Calculations on rhombohedral Hg2Zn5S6Te in #160 (under biaxial strain of -2% in the (0001) plane) with SevenNet-l3i5 (machine-learned potential) yield an energy relative to the unstrained cell of 5.841 meV/atom and a mean in-plane stress, positive in tension of -2.051 GPa.
With GW (G0W0 from PBEsol), we obtain for rhombohedral barium titanate in #160 (under biaxial strain of -1% in the (0001) plane) a theoretical band gap of 4.24 eV. Measurements on unstrained BaTiO3 (tetragonal, P4mm) find a band gap of 3.3 eV.
Calculations on a two-dimensional (2D) nanosheet of ZrSSe with GGA-PBEsol (remark: without LO-TO splitting) yield a highest zone-center phonon frequency of 320 cm-1.
Calculations on monoclinic ordered In0.75Al0.25N in #8 (+1.5% (001) biaxial strain, out-of-plane dimension fixed) with PET-OMAD-S (machine-learned potential) yield an energy relative to the unstrained cell of 6.345 meV/atom and a mean in-plane stress, positive in tension of 4.632 GPa.